Within revPBE, trigonal MnNbP₂ [P-3m1, #164] is found to have a net magnetic moment of 0.52 μB/atom.
CrAlF5 [Immm] (on the lattice of CrGaF5) was studied in RPBE, where its net magnetic moment equals 0.57 μB/atom.
TiIrO3 [R3c] was studied in DFT (PBE), where its net magnetic moment equals 0.20 μB/atom.
Within DFT (PBEsol), rhombohedral Fe₃SbO₇ [R3m, #160] is found to have a net magnetic moment of 1.34 μB/atom.
Within r2SCANh, hexagonal MnNBr [P-6m2, #187] (at 1 GPa) (remark: not the ground state) is found to have a net magnetic moment of 1.33 μB/atom.
Within r2SCAN+rVV10, Li2OsFeN6 [R-3] (at 8 GPa) is found to have a net magnetic moment of 0.01 μB/atom.
Within DFT (PBEsol), tetragonal ThCo₂Ge₂ [P4/nmm, #129] (spins alternating (110) planes) (remark: doubtful) is found to have a net magnetic moment of 0.05 μB/atom.
Within DFT (PBEsol), C14 Laves phase TiFe2 [P63/mmc] (+2.4% uniaxial strain along [0001]) (remark: doubtful) is found to have a net magnetic moment of 0.81 μB/atom.
tetragonal CoPt₂NiAl₄ [I4mm, #107] was studied in DFT (PBEsol), where its net magnetic moment equals 0.07 μB/atom.
Within WC, tetragonal RhCoAl₂ [P4/mmm, #123] is found to have a net magnetic moment of 0.05 μB/atom.
monoclinic NbMo₂CrN₄ [P2/m, #10] (-1.5% biaxial strain in the (100) plane) was studied in DFT-LDA, where its net magnetic moment equals 0.00 μB/atom.
cubic FeAl (iron monoaluminide) [Pm-3m, #221] (-2% biaxial strain in the (110) plane) was studied in DFT (PBEsol), where its net magnetic moment equals 0.35 μB/atom.